Simulation summary

According to HSE06, Ca3SnS4 [P4/mmm] has a volume of 23.6 Å³/atom.

At the MACE-MPA-0 (machine-learned potential) level, Cs2PbI4 [C2/m] shows a shear modulus (Hill average) of 5.84 GPa, a Young's modulus (Hill average) of 15.01 GPa, a Poisson's ratio (Hill average) of 0.284, a longitudinal speed of sound in a polycrystal of 2.060 km/s, a transverse speed of sound in a polycrystal of 1.131 km/s and an elastic Debye temperature of 101.3 K.

At the PBEsol level, TaCu2Al [Fm-3m] shows a bulk modulus of 175 GPa.

According to EAM (force field), PtAgCu2 [Cmmm] (remark: doubtful: it relaxed to a cell whose proportions differ from the given one's by over 8%) has a bulk modulus of 136 GPa.

According to BLYP, LaPbSbO6 [P312] (under an applied pressure of 10 GPa) has a static dielectric constant of 15.4.

According to PBE0-1/3, As2SSe2 [R-3m] has a calculated smallest direct gap of 1.641 eV.

According to r2SCAN, Fe2P-type Pt2Ge [P-62m] has a volume of 15.5 Å³/atom.

At the HSE06 level, InGa2AlAs4 [Pmm2] (+2.4% equibiaxial strain in (100), other strain components zero) (remark: without LO-TO splitting) shows a highest zone-center phonon frequency of 359 cm-1.

According to HSE06, Na2InGaSe4 [I-4] (at 1 GPa) has a lattice constant a of 6.658 Å, a lattice constant c of 10.02 Å, a density of 4.087 g/cm³, a mean distance to the nearest neighbour of 2.540 Å, a shortest distance from Ga to its first shell of neighbours of 2.402 Å and a longest distance from Ga to its first shell of neighbours of 2.402 Å.

According to r2SCAN, Al2GeTe [I-42d] has a volume of 26.8 Å³/atom.

At the PBEsol level, Cu2CaSnSe3S [Cm] shows a shear modulus (Hill average) of 9.84 GPa, a Young's modulus (Hill average) of 27.91 GPa, a Poisson's ratio (Hill average) of 0.418, a longitudinal speed of sound in a polycrystal of 3.830 km/s and a transverse speed of sound in a polycrystal of 1.438 km/s.

At the BEEF-vdW level, SO2 [Aea2] (under an applied pressure of 3 GPa) shows a lowest optical phonon at the zone centre (negative if imaginary) of 73.66 cm⁻¹.

At the r2SCAN level, ZrRuSi [Pnma] (remark: without LO-TO splitting) shows a highest zone-center phonon frequency of 400 cm-1.

At the SCAN level, CaZnOSe [P63mc] shows a mean electron effective mass of 0.22 m_e.

According to r2SCAN, Fe3Si [Fm-3m] (-0.8% uniaxial strain along [001]) has a lowest optical phonon at the zone centre (negative if imaginary) of 237.7 cm⁻¹.

According to r²SCAN+D3(BJ)-ATM, ZrVBi [I4/mmm] (at the lattice parameters of ZrVSb) has a calculated band gap of 0.00 eV.